Simulation summary

[r²SCAN] orthorhombic Ti3Mo in Cmcm: density = 5.99 g/cm³, energy above competing phases = 64 meV/atom, cohesive energy = 4.92 eV/atom, states at Fermi level = 1.17 per eV per atom
[r²SCAN] cubic Ba2FeTaO6 in Fm-3m: density = 7.55 g/cm³, energy above competing phases = -32 meV/atom, cohesive energy = 6.30 eV/atom